According to PW91, Zr2Fe3Ga in P63/mmc (remark: doubtful: it includes the strain energy of another functional's geometry) has an enthalpy of formation of -0.36 eV per atom.
According to DFT-PBE, Mg$_{3}$BiPAs$_{2}$ in P-6m2 (2 GPa) has a calculated E$_{g}$ of 0.00 eV.
According to SevenNet-l3i5 (machine-learned potential), lithium sodium copper selenide (LiNa$_{2}$CuSe$_{2}$) in P-6m2 (+1% biaxial (0001) strain at constant perpendicular cell length) (remark: without LO-TO splitting) has a maximum zone-center phonon frequency (no LO-TO splitting) of 408 cm⁻¹.
According to PBE+U+D3(BJ), β-copper pyrophosphate (under biaxial strain of -1% in the (100) plane) (remark: not the ground state) has a maximum atom-resolved spin moment of 0.762 Bohr magnetons.
At the HSEsol level, magnesium mercury cobalt oxide (MgHg$_{2}$CoO$_{4}$) in Cm (in the MgCd$_{2}$CoO$_{4}$ lattice) shows a maximum atom-resolved spin moment of 2.411 Bohr magnetons.
At the CHGNet 0.3.0 (machine-learned potential) level, rubidium tantalum niobium oxide (Rb$_{2}$TaNbO$_{6}$) in Pmm2 (20 GPa) shows a cell volume per atom of 12.4 A^3/atom.
According to DFT-PBE, Li$_{8}$SrCaB$_{4}$O$_{12}$ in P2/m (under +3% shear between [001] and [010]) has an electron band mass of 0.60 m_0.
At the DFT-PBEsol level, ZnSiN$_{2}$ (zinc silicon nitride) in P3m1 (uniaxially strained by -0.8% along [1-100]) shows a mean lateral strain ε$_{lat}$ of 0.201 %.